Computed values

* surface step Rh(CH3NC(CH3)NCH2)(CO)2* → Rh(CO)2* + CH3NC(CH3)NCH2* on the Rh(111) surface: r2SCAN+rVV10//rev-vdW-DF2 (remark: the same calculation in rev-vdW-DF2 missed its lab check; a bond is so stretched that an adsorbate may be little more than its pieces; a ligand is bound by another atom than usual; the slab's lower magnetic state isn't used) ETS − EIS, with the adsorbed reactant as initial state 0.52 eV
* gas-phase dissociative electron attachment e⁻ + tBuSH → (CH3)2CSH⁻ + CH3, parent molecule: tert-butanethiol: ωB97M-V//ωB97X-D3(BJ) (remark: not checked against measurements) thermodynamic energy threshold E_thr at 0 K 2.94 eV
* gaseous AlH2(OSiH3), name: dihydrido(siloxo)aluminium: ωB97X-D3(BJ) zero-point vibrational energy (ZPVE) 1.175 eV, highest vibrational frequency in the harmonic approximation 2248 1/cm
* α-cristobalite SiO2(101) with 4.9 single silanols per nm², reaction O-SiH3* + N2H4 → O-SiH2(NHNH2)* + H2 (co-reactant's ligand exchange; following O-H* + SiH3(NiPr2) → O-SiH3* + HNiPr2; the grafted Si is bonded to one O of the surface), 1.63 nm² cell: r2SCAN+rVV10 transition-state interatomic distance of the Si–N bond made in the reaction 1.86 angstrom, transition-state interatomic distance of the H–O bond made in the reaction 1.72 angstrom, TS distance between the two H atoms that become bonded 1.04 angstrom, d(N–H) at the TS (bond cleaved) 1.05 angstrom, d(O–H) at the TS (bond cleaved) 1.18 angstrom, d(Si–H) at the TS (bond cleaved) 2.05 angstrom
* SiH2 adsorbed on Sc/Si-terminated ScSi(010) (axes c < a < b): r2SCAN+rVV10//rev-vdW-DF2 (remark: the same calculation in rev-vdW-DF2 missed its lab check; the program warned about an electronic state) formation energy with SiH4(g) and H2(g) as reference states -0.77 eV
* clean (-111)-oriented monoclinic HfO2 surface, Mo atom (bonded to 6 C) of intact adsorbed Mo(CO)6, coverage 0.76 per nm²: r2SCAN+rVV10 shortest Mo–C bond length 1.99 angstrom, Mo-C bond length (max) 2.20 angstrom, height along the surface normal, measured from the adsorbate-free slab's topmost heavy atom 2.8 angstrom
* gaseous InMe(OiPr), name: isopropoxo(methyl)indium: ωB97X-D3(BJ) zero-point vibrational energy (ZPVE) 3.615 eV
* an isolated pair of neutral B and As atoms, lowest electronic state found, positive if the As end is positive: scalar-relativistic r2SCAN dipole moment μ at an interatomic distance of 0.8 Å 1.00 D, dipole moment μ at an interatomic distance of 0.9 Å 0.84 D, dipole moment μ at an interatomic distance of 1 Å 0.47 D, dipole moment μ at an interatomic distance of 1.1 Å 0.03 D, dipole moment μ at an interatomic distance of 1.2 Å -0.33 D, dipole moment μ at an interatomic distance of 1.3 Å -0.55 D